First-principles data

optB88-vdW on rev-vdW-DF2 geometries predicts that an ordered monolayer of the phosphonic acid C6H7O3P (R-PO(OH)2 → RPO3* + H2, R = phenyl) on bare Cu(100) (4.51 molecules per nm², 2 per cell) (remark: this kind of calculation missed its lab check; such changes were mostly too negative; noisy by about 0.05 eV) has a WF shift vs. uncoated substrate of -0.08 eV. LAK on r²SCAN geometries gives an O atom (bonded to 2 Ga and 1 Zn; 3.18 Å from the defect) at an O vacancy (charge 0; the missing O was bonded to 3 Ga; nearest metals Ga at 1.6 Å, Ga at 1.7 Å, Ga at 2.4 Å, Ga at 2.8 Å and Ga at 3.2 Å) in In-Ga-Zn oxide (amorphous, 1:4:1 metal atomic ratio) (remark: such values missed their lab check; a learned potential made the glass) a ¹⁷O quadrupole coupling constant (C_Q) of 4.47 MHz. r²SCAN+rVV10 predicts that a 5-layer stack of BN in Ab Ba Ac Ba Ab stacking (stacking written from the bottom layer up, anion sites capitalized) (remark: not checked against measurements) has a V_5 − V_4 (mean electrostatic potential at each layer's atoms, layers numbered from the bottom) of -27.0 mV and a Δn_e transferred upwards from layer 4 to layer 5 of 0.15 ×10¹² cm⁻². DD-PBE0 predicts that one added water molecule (whole or as two hydroxyls) in amorphous In-Zn oxide (In:Zn = 1:1) (at a site beside a void where it rests at charge 0 as two hydroxyls, with O bonded to Zn at 1.99 Å, Zn at 2.12 Å, Zn at 2.47 Å, and O bonded to Zn at 2.02 Å, In at 2.22 Å, Zn at 2.36 Å) (remark: a learned potential made the glass; not checked against measurements, and a related check on crystals missed; one site in one model) has an energy of two hydroxyls relative to the intact molecule of -0.84 eV. DFT-r2SCAN predicts that an O atom (bonded to 1 In, 1 Ga and 1 Zn; 3.92 Å from the defect) at interstitial H (charge -1; as H on metal; nearest metals Ga at 1.6 Å, Zn at 1.8 Å, Ga at 2.9 Å, In at 3.0 Å and Ga at 3.2 Å) in InGaZnO4 (amorphous) (remark: such values missed their lab check; a learned potential made the glass; usually not the lowest form at this charge) has a ¹⁷O quadrupole coupling constant (C_Q) of 5.64 MHz and an asymmetry η_Q of the quadrupole coupling tensor of 0.70. r²SCAN+rVV10 predicts that the etch step (*N)2(*NH)SiF + H2(g) → (*N)2SiHF···*NH2 (H2 adding across the Si-N back bond (to *NH)) on β-Si3N4(0001) passivated by 6.0 NH2 and 6.0 NH per nm² (1.50 nm² slab cell) has a transition-state Bader charge of the reacting Si atom of 3.22 e and a transition-state Bader charge of the reacting N atom of -1.88 e. PBE0-D3(BJ)/SMD//B3LYP-D4 with no outer waters gives [Ce(HO2)(H2O)7]3+ + HO2- = [Ce(HO2)2(H2O)5]2+ + 2 H2O (aqueous) (ligand, in any protonation state: peroxide) (remark: the same calculation in ωB97M-V/SMD missed its lab check; the method's mean absolute error on like measurements is 8.8 log units) a log₁₀ K_bind (25 °C) of 23.1. DD-r²SCAN predicts that a Na_Ca center in alpha-CaF2 (most favourable atomic arrangement for each defect charge) (remark: the supercell may bias an open shell's anisotropy; not checked against measurements) has a min. slope of formation energy vs. (001) biaxial tensile strain across orientational variants of the defect, q = +1, E_F = VBM of -65 meV/%, a biaxial strain coefficient of the defect formation energy ((001) plane, tensile positive), highest value over all orientations, charge state +1, Fermi energy at the valence-band edge of 7 meV/%, a dE_f/dε for uniaxial stress ∥ [110] (ε > 0 in tension, q = +1, E_F = E_VBM, min. over orientations) of -22 meV/% and a max. dE_f/dε over orientations (uniaxial stress ∥ [110], tensile ε > 0, q = +1, E_F = E_VBM) of 3 meV/%. r²SCAN+rVV10 gives C2H2 adsorbed on the α-cristobalite SiO2 (101) surface with 2.4 OSiMe3 nm⁻² and 2.4 OH nm⁻² (undissociated, 0.61 molecules/nm²) (remark: one of several forms of this termination; at best metastable, as a reacted form is lower in r2SCAN+rVV10) a ΔE_vac on adsorption of -0.03 eV. LC-ωPBE-D3(BJ)/SMD//B3LYP-D4 predicts that the aqueous cleavage of the Si-N bond of SiF2-NH in the ring SiF2NH(SiH2NH)2 (a cluster model of silicon nitride) by water (3 additional explicit water molecules, pure water, associative mechanism) (remark: this method missed its lab check; ωB97M-V's Si-N barriers are far below those from measured etch rates) has a Gibbs free energy barrier at 25 °C (largest rise from the reactants or any preceding minimum) of 54.5 kJ/mol and a log10 of the pseudo-first-order Eyring rate constant per bond in s⁻¹ at 25 °C in pure water of 3.2. DFT-r2SCAN gives L12 MgAg3 (remark: not checked against measurements) a dimensionless electron–phonon coupling λ_el-ph of 0.200, a λ_tr of 0.210 and a logarithmic mean phonon energy, ω_log of 12.8 meV. r²SCAN with HSE06 band edges predicts that a N_O center in YAG (Y3Al5O12) (remark: this method missed its lab check on levels) has a ZPL position for electron capture by a center of charge 0 of 3.41 eV, a Franck–Condon shift for electron capture at charge 0 of 1.26 eV, an average phonon energy for electron capture in charge state 0 of 67 meV, a lower bound on the electron–phonon coupling strength (Huang–Rhys S) for electron capture at defect charge 0 of 18.7, a classical energy barrier to non-radiative electron capture by the defect in charge state 0 of 0.92 eV and an emission FWHM at 300 K for electron capture in charge state 0 of 0.74 eV. DFT-PBEsol predicts that Ba-doped polar orthorhombic ZrO2 (Pca2₁) with Ba on 6.25% of cation sites and charge-compensating vacancies on 3.12% of O sites (film orientation (001), biaxial strain +2%, alloy model: one Zr30Ba2O62 SQS, domain state: single, tensor axes: 1 = long axis, 3 = P direction from the fluorite reference) (remark: not checked against measurements) has an elastic tensor component C11 of 215 GPa, an elastic tensor component C22 of 264 GPa, an elastic tensor component C33 of 277 GPa, an elastic tensor component C23 of 71 GPa, an elastic tensor component C13 of 59 GPa and an elastic tensor component C12 of 51 GPa. RPBE + harmonic transition-state theory on rescaled rev-vdW-DF2 geometries and vibrations gives the outward B diffusion step at the Al3Sc(111) surface terminated by Al and Sc (B coverage 1.1 nm⁻², lowest-energy subsurface site (depth ≤ 2.15 Å) → lowest-energy adsorption site) (remark: not checked against measurements; a host atom moved far off its site) a log₁₀(k/s⁻¹) at 200 °C of 4.7, a log₁₀(k/s⁻¹) at 300 °C of 6.2 and a log₁₀(k/s⁻¹) at 400 °C of 7.3. LC-ωPBE-D3(BJ)/SMD//B3LYP-D4 with no outer waters and a literature proton hydration energy gives the acid dissociation [Mn(NH3)2(H2O)4]²⁺ ⇌ [Mn(NH3)2(OH)(H2O)2]⁺ + H2O + H⁺ in water (remark: the same calculation in ωB97M-V/SMD missed its lab check; the method's mean absolute error on like measurements is 4.1 log units) a dissociation constant (pKa, 25 °C) of 12.6. DFT-r2SCAN gives carbon-doped InAs (F-43m) with a dopant concentration of 2.8×10²⁰ atoms/cm³ (1.56% of the arsenic replaced) (periodic impurities in the neutral charge state, lattice vectors from r2SCAN+rVV10 before doping) (remark: not checked against measurements) an average relative change in lattice parameter for an unconstrained cell of -0.275 %, a Δa/a per unit doping concentration of -9.90 Å³ and a calculated band gap change due to dopant-induced lattice strain alone of 0.045 eV.